Simulation summary

Mo3ReS5TeSe2 in Pm / LDA / computed band gap 0.0 eV
cotunnite-type ZrO2 in Pnma / PBEsol / computed band gap 2.8 eV; vs observed: ZrO2 (phase not stated): band gap 5.8 eV (gate oxide)
ZrP2(010) in Pnma, film thickness 7.0 Å / r2SCAN+rVV10 / computed band gap 0.0 eV
Pb4S3Se in R-3m / LDA / computed band gap 0.3 eV